According to r²SCAN+D3(BJ), stannite Cu$_{2}$CdGeTe$_{4}$ ((001) in-plane biaxial strain of +2.4%) (remark: doubtful: the gap is so narrow that the bands may be crossed or inverted) has a calculated bandgap of 0.0 eV.
At the B1WC level, HgCd$_{4}$SeTe$_{4}$ (Cm, #8) (under 4.5 GPa) shows a calculated bandgap of 1.2 eV.